According to r²SCAN, CaSe8Y6 in Fm-3m has a formation energy from the elements of -2.15 eV per atom. At the r²SCAN level, the point defect O(F) (site 2 of 3) in F7FrY2 in Cmmm (substitution level 1/21) shows a cell spin magnetic moment of 1 μB and a max. atomic spin moment ms of 0.896 μB. According to GGA-PBEsol, Na2BiInSe4 in P2/m has a bulk modulus B0 of 39 GPa. According to GGA-PBEsol, Al4Ir3 in R-3m has a density of states N(E) averaged over approximately EF ± 0.2 eV of 0.423 states/eV per atom.